Simulation summary

formula; space group; system; theory; remark; maximum zone-center phonon frequency (no LO-TO splitting) [cm-1]
TeBr3; Cm, monoclinic; at 1 GPa; HSE06+D3; without LO-TO splitting; 239